Computed values

We ran r2SCAN meta-GGA on interstitial H at the asymmetric 52.2° grain boundary (3 -4 0)/(2 -11 10) (Σ75) in fcc Cu (site ranked 137 of 151 from the most stable by a learned potential, 1.04 solute atoms per nm²) and found that its shortest H-Cu distance is 1.65 Å, its Bader charge of the H solute is -0.29 e and its Voronoi volume of the H solute is 7.0 Å³.